Computed values

| crystal | symmetry | system | method | remark | result |
|---|---|---|---|---|---|
| CsK(ClO4)2 | R-3m | - | r²SCAN | without LO-TO splitting | highest optical phonon frequency at Γ 1142 cm-1 |
| SrMg2Ga2N4 | Cm | - | r²SCAN | - | max. phonon frequency 742 cm-1; highest LO phonon frequency at Γ 737 cm-1; first moment of the normalized phonon density of states 361 cm-1; Θ_D from the first moment of the phonon DOS 693 K; widest gap in the phonon density of states 7 cm-1; zero-point vibrational energy 67.2 meV per atom |
| Ca2SnS4 | Pnma | - | r2SCAN+rVV10 | - | volume per atom 26.4 Å³/atom |
| MgCo2S4 | Fd-3m | - | r²SCAN | - | average on-site IFC (Mg) 125 N/m; average on-site IFC (Co) 253 N/m; average on-site IFC (S) 175 N/m |
| Y2GeO5 | Pnma | calculated at 300 K | r²SCAN | - | single-grain lattice thermal conductivity κ_l (a axis, 100 nm grain) 3.9 W/(m K); κ_L along b in a single 100 nm grain 7.2 W/(m K); lattice thermal conductivity κ_L of an individual 100 nm crystallite along the c axis 3.5 W/(m K) |
| alpha-NaFeO2-type SrHfN2 | R-3m | calculated at 300 K | r²SCAN | - | frequency at which the normalised accumulated lattice thermal conductivity reaches 50% 108 cm-1; frequency at which the normalised accumulated lattice thermal conductivity reaches 90% 209 cm-1 |
| TlTbSe2 | R-3m | - | HSE06 | - | carrier concentration n = p in the undoped material at 900 K 1.9e+15 cm^-3 |
| Cd3SeS2 | Fdd2 | - | r2SCAN and r2SCAN+rVV10 | - | maximum polar LO phonon wavenumber 297 cm-1 |
| Sr4As2Te | Fd-3m | - | r2SCAN+rVV10 | without LO-TO splitting | highest optical phonon frequency at Γ 183 cm-1 |
| Mg3Ti2O7 | Cmc21 | calculated at 300 K | r²SCAN | - | median mean free path of heat-carrying phonons 22 nm; median velocity of the phonons responsible for heat conduction 4.2 km/s; τ_median of heat-conducting phonons 5.3 ps |
| Ca5NbN5 | Cm | - | r²SCAN | signs depend on the cell's orientation | linear electrooptic coefficient r33 (ionic term) 2.71 pm/V; linear electrooptic coefficient r53 (ionic term) 0.39 pm/V; linear electrooptic coefficient r13 (ionic term) -0.56 pm/V; linear electrooptic coefficient r31 (ionic term) -0.02 pm/V; linear electrooptic coefficient r51 (ionic term) 0.03 pm/V; linear electrooptic coefficient r11 (ionic term) 0.37 pm/V |
| Ba2Mg2As2O | C2/m | holes | r2SCAN+SOC | - | S (600 K, doping 1e+18 cm⁻³) 699 μV/K; S (600 K, doping 1e+19 cm⁻³) 501 μV/K; S (600 K, doping 1e+20 cm⁻³) 305 μV/K; S (600 K, doping 1e+21 cm⁻³) 124 μV/K |